According to rVV10, TiSn2S4Te2 in Cm has an average bond length from Ti to its 5 closest atoms of 2.484 Å and an average bond length from Sn to its 5 closest atoms of 2.782 Å.

According to r2SCAN meta-GGA, monoclinic O₉Pb₃SnTi₂ in Cm, no. 8 has an average bond length from Ti to its 5 closest atoms of 1.953 Å.

At the r2SCAN meta-GGA level, monoclinic C₆Nb₃Ta₂Ti₃ in Pm, no. 6 shows an average bond length from Ti to its 5 closest atoms of 2.179 Å and an average bond length from Nb to its 5 closest atoms of 2.186 Å.

According to r2SCAN meta-GGA, monoclinic Hf₃O₁₁Sr₄Ti in Pm, no. 6 has an average bond length from Ti to its 5 closest atoms of 2.000 Å and an average bond length from Hf to its 5 closest atoms of 2.061 Å.